Calculated properties

HSE06 predicts that V_In near the interface of Al<sub>2</sub>O<sub>3</sub> with cation-terminated In<sub>0.5</sub>Ga<sub>0.5</sub>As(001) (3.3 Å into the In0.5Ga0.5As from interface 2, the lower cation-terminated (001) face of In0.5Ga0.5As against Al2O3, at a site bonded to 4 As) (remark: one site in one model; the defect moves or rebonds away from this site; this method missed its lab check) has an isotropic part of the 75As hyperfine tensor at the atom with the largest spin, charge state 0 of 90.6 MHz.